formula & symmetry & system & functional & result \\
\hline
rhombohedral potassium iodate & - & - & DFT (PBEsol) & lowest zone-center optical phonon frequency (negative if imaginary) 87.54 1/cm \\
BaSrNiGa & #160 & at a pressure of 2 GPa & HSE03 & lowest zone-center optical phonon frequency (negative if imaginary) 51.84 1/cm \\
Sr2Mn2OSe2F2 & #139 & at a pressure of 12 GPa & r2SCAN meta-GGA & lowest zone-center optical phonon frequency (negative if imaginary) 102.3 1/cm \\
chalcopyrite CuGaTe2 & I-42d & +1% uniaxial strain along [100] & r2SCAN meta-GGA & lowest zone-center optical phonon frequency (negative if imaginary) 59.71 1/cm \\
LaIrH6 & #166 & under biaxial strain of +2.4% in the (11-20) plane & r2SCAN meta-GGA & lowest zone-center optical phonon frequency (negative if imaginary) 58.97 1/cm; one-third of the trace of the high-frequency dielectric tensor 6.021; polarization-averaged long-wavelength refractive index 2.454 \\
AlNiCu4 & P4/mmm & - & HSE06 hybrid DFT & lowest zone-center optical phonon frequency (negative if imaginary) 119.0 1/cm \\
Ge2Sn3S7Se3 & #156 & - & r2SCAN+D3(BJ) & lowest zone-center optical phonon frequency (negative if imaginary) 14.40 1/cm \\
MgLaCu2 & #225 & under biaxial strain of +1.2% in the (111) plane & HSE12s & lowest zone-center optical phonon frequency (negative if imaginary) 61.74 1/cm \\
KTe (dipotassium ditelluride) & #194 & - & Hartree-Fock & lowest zone-center optical phonon frequency (negative if imaginary) 26.14 1/cm \\
Ca3Cd2As4 & C2/m & - & r2SCAN meta-GGA & lowest zone-center optical phonon frequency (negative if imaginary) 58.84 1/cm \\
TiNbSe4 & #10 & under biaxial strain of -2% in the (001) plane & rVV10 & lowest zone-center optical phonon frequency (negative if imaginary) 106.3 1/cm \\
PdPtNi2 & #123 & constrained to the FePtNi2 lattice & r2SCAN meta-GGA & lowest zone-center optical phonon frequency (negative if imaginary) 129.0 1/cm \\